Simulation summary

Compound	Space group	System	Theory	Remark	Formation energy E_f [eV]
In2AlP3	Pm	neutral P vacancy (site 6 of 6), 24-atom cell, from the pure elements	DFT-PBEsol	-	3.0
W2TiSi2C5	P3m1, trigonal	neutral vacancy on the W sublattice (site 1 of 2), 40-atom cell, from the pure elements	DFT-r2SCAN	-	2.1
YCu6Ga6	C2/m	neutral Ga vacancy (site 2 of 3), 26-atom cell, from the pure elements	r2SCAN+SOC	doubtful: it includes the strain energy of another functional's geometry	1.4
Hf2Ni3CuAl2	P3m1, trigonal	neutral vacancy on the Al sublattice (next to 6 Ni), 32-atom cell, from the pure elements	MACE-MPA-0 (machine-learned potential)	-	3.2
Ni2B	Fm-3m, cubic	neutral Ni on the B site, 24-atom cell, B-rich	DFT-PBEsol	-	3.7
Fe3Co3Pt2Ni2	P4mm, tetragonal	neutral Co on the Pt site (next to 8 Ni and 4 Pt), 40-atom cell, from the pure elements	PET-OMat-S (machine-learned potential)	-	0.4
Pb2Cd5Te7	P1, triclinic	neutral vacancy on the Te sublattice (site 7 of 7), 28-atom cell, from the pure elements	DFT-PBEsol	-	2.0
KMnCl3	P-1, triclinic	neutral vacancy on the Cl sublattice (site 1 of 3), 30-atom cell, from the pure elements	DFT-PBEsol	-	3.6
BaAu2O2	I41/amd	neutral O interstitial, 30-atom cell, from the pure elements	DFT-r2SCAN	-	0.2
ordered CsCaP0.5As0.5	P4mm, tetragonal	neutral vacancy on the Cs sublattice (next to 4 As, 4 Ca, 4 Cs and 2 P), 48-atom cell, from the pure elements	DFT-r2SCAN	-	2.1
BaFeCoP2	I-4m2, tetragonal	neutral vacancy on the Co sublattice, 25-atom cell, from the pure elements	vdW-DF2	-	1.3
VFePt2	P4/mmm, tetragonal	neutral vacancy on the vanadium sublattice, 32-atom cell, from the pure elements	PET-OMat-S (machine-learned potential)	-	1.5